Compound  Space group  System  Method  Remark  κ<sub>L</sub> at 200 K [W/(m K)]  κ<sub>L</sub> at 400 K [W/(m K)]  κ<sub>L</sub> at 600 K [W/(m K)]
cubic In<sub>2</sub>O<sub>3</sub>  -  rhodium incorporated on the indium sublattice, In(S<sub>6</sub>) site, charge q = 0, n<sub>def</sub> = 1e20 cm⁻³  PBEsol (partly with r2SCAN force constants) + T-matrix and Boltzmann transport  the same calculation in r2SCAN missed its lab check  20.7  8.94  5.96
ZB GaAs  -  zirconium incorporated on the gallium sublattice, defects of charge +1 at 1 × 10²⁰ cm⁻³, no scattering by free electrons or holes  HSE06 (partly with r2SCAN force constants) + T-matrix and Boltzmann transport  the same calculation in r2SCAN missed its lab check on dopants that give free carriers; the defect's scattering is probably a little low; from a small supercell, whose images affect the defect strongly  34.6  20.1  14.2
wurtzite ZnO  -  antimony incorporated on the zinc sublattice, direction-averaged, q = +1, n<sub>def</sub> = 1e20 cm⁻³, carrier-phonon scattering not included  HSE06 (partly with r2SCAN force constants) + T-matrix and Boltzmann transport  the same calculation in r2SCAN missed its lab check on dopants that give free carriers; the defect's scattering is probably a little low  30.0  18.4  13.1
ZnInGaO<sub>4</sub>  R3m  O vacancy, ordered model, O site with 1 Ga and 3 Zn nearest neighbors, neutral defect density 1e20 cm⁻³, isotropic average  PBEsol (partly with r2SCAN force constants) + T-matrix and Boltzmann transport  the same calculation in r2SCAN missed its lab check; the real, disordered material conducts heat much less well; a lower structure may have been missed; this charge state may not be the stable one  26.4  12.6  8.42
wurtzite GaN  P6<sub>3</sub>mc  yttrium incorporated on the gallium sublattice, isotropic average, with 1e20 neutral defects per cm³  PBEsol (partly with r2SCAN force constants) + T-matrix and Boltzmann transport  the same calculation in r2SCAN missed its lab check; from a small supercell, whose images affect the defect strongly  167  94.8  67.0
w-AlN  -  tungsten incorporated on the aluminum sublattice, direction-averaged, q = +3, n<sub>def</sub> = 1e20 cm⁻³, carrier-phonon scattering not included  HSE06 (partly with r2SCAN force constants) + T-matrix and Boltzmann transport  the same calculation in r2SCAN missed its lab check on dopants that give free carriers; the defect's scattering is probably a little low  110  73.8  57.5
monoclinic ZrO2  P21/c  In on Zr's site, charge -1, no free-carrier scattering, 1e20 defects/cm³, averaged over directions  HSE06 (partly with r2SCAN force constants) + T-matrix and Boltzmann transport  the same calculation in r2SCAN missed its lab check on dopants that give free carriers; the defect's scattering is probably a little low; the host's anharmonic force constants fit less well than usual  16.3  7.81  5.44
3C-SiC  -  calcium incorporated on the silicon sublattice, defect charge +1, spin moment 3 μ<sub>B</sub>, concentration 1·10²⁰ cm⁻³, neglecting scattering by free electrons and holes  r2SCAN + T-matrix and Boltzmann transport  this method missed its lab check on dopants that give free carriers; the defect's scattering is probably a little low; leaves out scattering by the defect's spin or reorientation; may not be converged in the phonon mesh  195  137  105
MgO  Fm-3m  interstitial phosphorus, defects of charge +3 at 1 × 10²⁰ cm⁻³, no scattering by free electrons or holes  r2SCAN + T-matrix and Boltzmann transport  this method missed its lab check on dopants that give free carriers; the defect's scattering is probably a little low  41.3  24.6  17.6
C  Fd-3m  interstitial tungsten, charge state 0, 1×10²⁰ defects per cm³  HSE06 (partly with r2SCAN force constants) + T-matrix and Boltzmann transport  the same calculation in r2SCAN missed its lab check; from a small supercell, whose images affect the defect strongly  448  357  341
zinc-blende BP  -  cobalt incorporated on the boron sublattice, q = +1, 1 unpaired spin, defect density 1e20 cm⁻³, without phonon-carrier scattering  HSE06 (partly with r2SCAN force constants) + T-matrix and Boltzmann transport  the same calculation in r2SCAN missed its lab check on dopants that give free carriers; leaves out scattering by the defect's spin or reorientation; rough, as its spin state depends on the k-points  137  82.8  64.6
diamond-cubic Ge  Fd-3m  interstitial P, charge +1, no free-carrier scattering, 1e20 defects/cm³  HSE06 (partly with r2SCAN force constants) + T-matrix and Boltzmann transport  the same calculation in r2SCAN missed its lab check on dopants that give free carriers; from a small supercell, whose images affect the defect strongly  29.2  19.4  14.8
zinc-blende InAs  F-43m  Sn on As's site, charge -1, no free-carrier scattering, 1e20 defects/cm³  r2SCAN + T-matrix and Boltzmann transport  this method missed its lab check on dopants that give free carriers; the defect's scattering is probably a little low; the host's gap nearly or wholly closes in this functional  25.0  12.7  8.26
argutite (GeO<sub>2</sub>)  -  O vacancy, direction-averaged, q = +2, n<sub>def</sub> = 1e20 cm⁻³, carrier-phonon scattering not included  r2SCAN + T-matrix and Boltzmann transport  this method missed its lab check on dopants that give free carriers; the defect's scattering is probably a little low; a lower structure may have been missed; this charge state may not be the stable one  66.1  31.1  20.6
zinc-blende AlAs  F-43m  interstitial boron, defects of charge +1 at 1 × 10²⁰ cm⁻³, no scattering by free electrons or holes  PBEsol (partly with r2SCAN force constants) + T-matrix and Boltzmann transport  the same calculation in r2SCAN missed its lab check on dopants that give free carriers; the defect's scattering is probably a little low; from a small supercell, whose images affect the defect strongly; rough, as a distortion around the defect is nearly unstable; rough, as it relaxed to another structure than r2SCAN's; that move may be an artifact of one k-point  35.2  21.7  15.7
beta-Si3N4  P63/m  H on N's site, 2c (on the threefold axis) N site, charge +2, no free-carrier scattering, 1e20 defects/cm³, averaged over directions  PBEsol (partly with r2SCAN force constants) + T-matrix and Boltzmann transport  the same calculation in r2SCAN missed its lab check on dopants that give free carriers; the defect's scattering is probably a little low; this method makes the pure crystal's conductivity far too high; rough, as a distortion around the defect is nearly unstable  112  62.6  44.3